Computed values

We ran r2SCAN on CuNiMn$_4$Se$_8$ in F$\bar{4}$3m and found that its mean Bader atomic volume of copper is 14.7 Å^3, its mean Bader atomic volume of nickel is 14.5 Å^3, its mean Bader atomic volume of manganese is 10.9 Å^3 and its mean Bader atomic volume of selenium is 26.3 Å^3.

When BaCa2Ag3 in P4/mmm is calculated with r2SCAN, the mean Bader atomic volume of barium is 29.5 Å^3, the mean Bader atomic volume of calcium is 15.3 Å^3 and the mean Bader atomic volume of silver is 35.3 Å^3.

We ran r2SCAN on La$_2$YScP$_4$ in P2/m and found that its mean Bader atomic volume of lanthanum is 21.6 Å^3, its mean Bader atomic volume of yttrium is 15.2 Å^3, its mean Bader atomic volume of scandium is 11.7 Å^3 and its mean Bader atomic volume of phosphorus is 31.1 Å^3.

We ran r2SCAN+U on RbUWO$_6$ in Imma and found that its mean Bader atomic volume of rubidium is 31.5 Å^3, its mean Bader atomic volume of uranium is 15.5 Å^3, its mean Bader atomic volume of tungsten is 8.5 Å^3 and its mean Bader atomic volume of oxygen is 16.4 Å^3.

We ran r2SCAN+U on Na$_2$CoGeO$_4$ in Pmn2$_1$ and found that its mean Bader atomic volume of sodium is 8.8 Å^3, its mean Bader atomic volume of cobalt is 12.2 Å^3, its mean Bader atomic volume of germanium is 8.2 Å^3 and its mean Bader atomic volume of oxygen is 17.1 Å^3.

We ran r2SCAN on Sr$_2$Cu$_4$InGa$_3$ in P$\bar{4}$m2 and found that its mean Bader atomic volume of strontium is 18.6 Å^3, its mean Bader atomic volume of copper is 18.5 Å^3, its mean Bader atomic volume of indium is 23.2 Å^3 and its mean Bader atomic volume of gallium is 20.4 Å^3.

We ran r2SCAN on ScWN$_3$ in P2$_1$/m and found that its mean Bader atomic volume of scandium is 9.3 Å^3, its mean Bader atomic volume of tungsten is 11.3 Å^3 and its mean Bader atomic volume of nitrogen is 16.3 Å^3.

We ran r2SCAN on Y$_5$Ge$_6$ in Cmmm and found that its mean Bader atomic volume of yttrium is 16.9 Å^3 and its mean Bader atomic volume of germanium is 26.9 Å^3.